RPBE on rescaled r2SCAN geometries gives cleavage along a (111) plane doped with Ta at Cu sites in Cu [#225] (4.52 Ta atoms/nm² (1 per 4 primitive surface cells), charge-neutral supercell, cleaved between atomic layers 2.06 Å apart) (remark: the same calculation in r2SCAN missed its lab check) a change in the relaxed work of separation per Ta atom (its segregation energy from the crystal to the new surface, negative if it embrittles) of 0.33 eV and a relative change in the relaxed work of separation (from the pure crystal's) of 10.3 %.